First-principles data

Within LDA, VIn₃O₇ (R3m) is found to have a theoretical bandgap of 2.4 eV.